{"compound": "Ga2Al3Sb5", "space_group": "R3m", "system": "neutral Sb antisite on the Ga site (SbGa) (site 1 of 2), 30-atom cell", "method": "PBE", "remark": "doubtful", "net spin moment of the cell [μB]": 0.220, "largest spin moment on one atom [μB]": 0.023}
{"compound": "Ga4Te3Se", "space_group": "P3m1", "system": "Cd substituting for Ga (site 3 of 4), 6.25% Cd", "method": "LDA", "remark": "doubtful: a missing or small moment may come from starting with too little spin, or none", "net spin moment of the cell [μB]": 0.000, "largest spin moment on one atom [μB]": 0.000}
{"compound": "InAlO2", "space_group": "P6_3/mmc", "system": "neutral vacancy on the Al sublattice (VAl), 32-atom cell", "method": "PBE+D3(BJ)", "remark": "doubtful: the moment doesn't fit the electron count, so bands are partly filled on this k-mesh", "net spin moment of the cell [μB]": 1.5, "largest spin moment on one atom [μB]": 0.228}
{"compound": "CaCdSi2O6", "space_group": "C2/c", "system": "neutral vacancy on the Cd sublattice (VCd), 40-atom cell", "method": "r2SCAN", "net spin moment of the cell [μB]": 2, "largest spin moment on one atom [μB]": 0.251}
{"compound": "m-hafnium(IV) oxide", "system": "substitutional P on the O site (PO) (3-fold site), 1 in 16", "method": "PBE", "net spin moment of the cell [μB]": 1, "largest spin moment on one atom [μB]": 0.370}
{"compound": "fluorite calcium difluoride", "system": "neutral vacancy on the F sublattice (VF), 24-atom cell", "method": "WC", "remark": "doubtful", "net spin moment of the cell [μB]": 0.000, "largest spin moment on one atom [μB]": 0.000}
{"compound": "WMoSe4", "space_group": "P-6m2", "system": "substitutional Ta on the W site (TaW), 1 in 4", "method": "HSE06", "remark": "doubtful", "net spin moment of the cell [μB]": 0.500, "largest spin moment on one atom [μB]": 0.087}
{"compound": "GaAlP2", "space_group": "P3m1", "system": "neutral vacancy on the Al sublattice (VAl), 36-atom cell", "method": "PBEsol", "net spin moment of the cell [μB]": 1.072, "largest spin moment on one atom [μB]": 0.176}
{"compound": "half-Heusler ScNiSb", "system": "neutral Ni antisite on the Sc site (NiSc), 24-atom cell", "method": "BLYP", "remark": "doubtful: the moment doesn't fit the electron count, so bands are partly filled on this k-mesh", "net spin moment of the cell [μB]": 1.451, "largest spin moment on one atom [μB]": 0.734}
{"compound": "In5GaPAs5", "space_group": "P3m1", "system": "neutral As antisite on the In site (AsIn) (site 5 of 5), 36-atom cell", "method": "r2SCAN", "remark": "doubtful", "net spin moment of the cell [μB]": 0.125, "largest spin moment on one atom [μB]": 0.018}
{"compound": "InGa3Al2N6", "space_group": "P3m1", "system": "substitutional C on the N site (CN) (next to 1 Ga and 3 In), 16.7% C", "method": "optB88-vdW", "remark": "doubtful", "net spin moment of the cell [μB]": 0.210, "largest spin moment on one atom [μB]": 0.151}
{"compound": "MgZnSSe", "space_group": "P3m1", "system": "neutral vacancy on the Zn sublattice (VZn), 36-atom cell", "method": "PBEsol", "remark": "doubtful: the moment doesn't fit the electron count, so bands are partly filled on this k-mesh", "net spin moment of the cell [μB]": 0.506, "largest spin moment on one atom [μB]": 0.059}